Cd17Ge2Te17 (Pmm2), gap: HSE06, wavelength: 589, thickness: 500
functional: r²SCAN with spin-orbit coupling, by independent particles and with the shift to HSE06's gap, where absorption reaches 1 per μm
absorption onset (α = 1 μm⁻¹) with SOC: 0.81 eV

Cl8S3SeSn2Zn4 (P2/c), gap: HSE06, wavelength: 589, thickness: 500
functional: r²SCAN with spin-orbit coupling, by independent particles and with the shift to HSE06's gap, where absorption reaches 1 per μm
remark: by direct transitions alone, 0.48 eV above the indirect gap
absorption onset (α = 1 μm⁻¹) with SOC: 2.78 eV